Computed values

a free-standing (001) film of 6 cation layers cut from brookite (Pbca) TiO2, indexed on a 9.2 × 5.4 × 5.1 Å cell, with 2 HF taken up on each face per 50 Å² cell by r²SCAN+rVV10 (remark: not checked against measurements) -> mean cation Bader charge in cation layer 1 (counted from the surface, mean of both faces) 2.33 e, mean cation Bader charge in cation layer 2 (counted from the surface, mean of both faces) 2.35 e, mean cation Bader charge in cation layer 3 (counted from the surface, mean of both faces) 2.35 e